First-principles data

compound & system & method & remark & ε(+1/0) − E_VBM, 4H-SiC [eV] \\
\hline
silicon on the carbon site near the interface of nitrided SiO2 on 4H-SiC(11-20) & in 4H-SiC, 6.8 Å from interface 2, site coordinated by 4 Si & r2SCAN & one site in one model; the same calculation in HSE06 missed its lab check & 0.07 \\